Task: estimate the DFT-r2SCAN result for a regular Si-Si bond with added F near the SiO₂/Si(001) interface (model 2) (Si side of interface 1, d = 1.9 Å) (remark: one site in one model; shallow levels aren't counted; the passivant doesn't stay bonded at the defect; the defect moves or rebonds away from this site; its rebonding leaves an atom further out short of a bond).
Answer: thermodynamically stable charge state with the Fermi level at the Si valence band maximum 1 e and q at EF = E_CBM of Si -1 e

Q: What does TASK give for H-decorated Ti_Si near the (001) Si–Si₄O₅N₂ interface (Si side of interface 1, d = 3.1 Å) (remark: one site in one model; shallow levels aren't counted)?
A: The thermodynamically stable charge state with the Fermi level at the Si valence band maximum is 0.00 e and the q at EF = E_CBM of Si is -1 e.

Q: What does DFT-r2SCAN give for a Si vacancy with added 3 H near the interface of HfSiO₄ on Si(001) (3.1 Å deep in Si, interface 1, top HfSiO₄/Si(001) interface) (remark: one site in one model; shallow levels aren't counted)?
A: The thermodynamically stable charge state with the Fermi level at the Si valence band maximum is 1 e and the q at EF = E_CBM of Si is -1 e.

Task: estimate the DFT-r2SCAN result for a Si vacancy near the Al₂O₃/Si(001) interface (0.4 Å into the Si from interface 2, the lower (001) face of Si against Al2O3, at a site bonded to 2 O + 2 Si) (remark: one site in one model; shallow levels aren't counted; includes a wider rearrangement of the stack).
Answer: thermodynamically stable charge state with the Fermi level at the Si valence band maximum 0.00 e and q at EF = E_CBM of Si -2 e

Q: What does HISS give for S on Si's site near the interface of Si3N4 on Si(001) (3.3 Å into the Si from interface 1) (remark: one site in one model; shallow levels aren't counted)?
A: The thermodynamically stable charge state with the Fermi level at the Si valence band maximum is 2 e and the q at EF = E_CBM of Si is 0.00 e.

Task: estimate the HISS result for an O vacancy with added H near the interface of HfO2 on Si(001) (1.1 Å into the amorphous HfO2 from interface 1, the upper (001) face of Si against HfO2) (remark: one site in one model; shallow levels aren't counted; includes a wider rearrangement of the stack; its depth differs with its charge).
Answer: thermodynamically stable charge state with the Fermi level at the Si valence band maximum 1 e and q at EF = E_CBM of Si -1 e